PBE0-D3(BJ)//ωB97X-D3(BJ) run on gaseous Rh(thd)⁻, doublet, anion of: (2,2,6,6-tetramethyl-3,5-heptanedionato)rhodium (remark: a ground state's spin is unsure) finished: electronic energy of the quartet relative to the doublet = 0.03 eV
r²SCAN ΔSCF on r²SCAN+rVV10 geometries run on Ir(111), with a quarter layer of O in fcc hollows (2×2), C atom (bonded to 3 H and O) of intact adsorbed MeOH, coverage 0.98 per nm² finished: core-level C 1s binding energy (from the Fermi level, calibrated to one measured line) = 286.03 eV